Crystal	Space group	Case	Theory	Result
RaSc₂O₄	No. 62	-	r2SCAN	magnetic moment per atom 0.00 μ_B/atom
Sc₅Ir₁₉P₁₂	No. 189	-	r2SCAN	formation enthalpy -0.82 eV/atom
Sr3Ir	R-3	-	r2SCAN+rVV10	density 4.47 g/cm3; cohesive energy 3.43 eV/atom; density of states at the Fermi energy 0.61 per eV per atom
ZnAl₂O₄ spinel	-	-	an optimally tuned hybrid (PBE-based, with a spin-orbit correction)	calculated direct–fundamental bandgap difference (optimally tuned hybrid functional) 0.00 eV
ordered Ta₂Se₀.₅S₀.₅ (0 0 1)	No. 99	-	optB88-vdW	surface energy per unit area 0.28 J/m2
Bi₂Si₃O₉	No. 176	-	DD-RSH-CAM with spin-orbit coupling	calculated minimum direct energy gap less the fundamental gap with the dielectric-dependent range-separated hybrid DD-RSH-CAM 0.00 eV
Ni₅SbTe₂	No. 139	-	r2SCAN+rVV10	magnetic moment per atom 0.00 μ_B/atom
ZnInGaS4	I-4	(100) surface	r2SCAN+rVV10	E_vac − E_VBM 6.54 eV